crystal; system; functional; remark; result
pair of neutral Tc and Os atoms in vacuum; lowest electronic state found, spin-unrestricted; scalar-relativistic CCSD(T); unlike r2SCAN's; "net number of unpaired spins (0.35 Å apart) 3; net number of unpaired spins (0.4 Å apart) 1"
pair of neutral He and Fe atoms in vacuum; lowest electronic state found, spin-unrestricted; scalar-relativistic CCSD(T); unlike r2SCAN's; "net number of unpaired spins (0.7 Å apart) 2; net number of unpaired spins (1.3 Å apart) 2"